First-principles data

formula & symmetry & case & functional & result \\
\hline
hexagonal Co2Ge & P63/mmc & - & DFT (r2SCAN) & formation energy 0.07 eV per atom \\
Ca1 Ge1 Te2 & R-3m, no. 166 & - & hybrid DFT (HSE06) & theoretical band gap 2.08 eV \\
In2GeTe & I-42d & - & DFT (r2SCAN) & relative energy of the α-NaFeO2-type form 166 meV per atom \\
As2 Cd2 Sr1 & P-3m1, no. 164 & - & hybrid DFT (HSE06) & theoretical band gap 0.93 eV \\
Mg3Te2Se & Cc & (22-1) surface & DFT (r2SCAN) & surface energy 0.53 J/m² \\
MnFe7 & I4/mmm & (100) surface & DFT (r2SCAN) & surface energy 2.32 J/m² \\
ordered chalcopyrite zinc tin phosphide & - & (116) surface plane & r2SCAN+rVV10 & surface energy 1.05 J/m² \\
Cu1 F1 Na1 O4 S1 & C2/c, no. 15 & - & r2SCAN+U & volume 11.6 Å³ per atom \\
Ba2 Br1 P7 & P2$_{1}$/m, no. 11 & - & DFT (r2SCAN) & shear modulus 17 GPa; Young's modulus 43 GPa \\
Ba1 I1 N1 Sr1 & R-3m, no. 166 & - & r2SCAN+rVV10 & shear modulus 24 GPa; Young's modulus 61 GPa \\
Ge1 Mg6 O8 & Fm-3m, no. 225 & - & hybrid DFT (HSE06) & volume 9.8 Å³ per atom \\
Cu12 Ni5 Sr2 & R-3m, no. 166 & - & DFT (r2SCAN) & volume 13.6 Å³ per atom \\
Hf2 N4 Zr1 & Pnma, no. 62 & (302) surface plane & r2SCAN+rVV10 & surface energy 2.19 J/m² \\
stannite CuZn$_{2}$InSe$_{4}$ & - & - & derived from DFT (r2SCAN) & band gap of the r2SCAN run from which G0W0 starts 0.71 eV \\
Pb1 Te1 Y2 & R-3m, no. 166 & - & r2SCAN+rVV10 & shear modulus 34 GPa; Young's modulus 86 GPa \\
beta-bismuth ferrite & - & (120) surface plane & r2SCAN+U & ionization potential 5.67 eV \\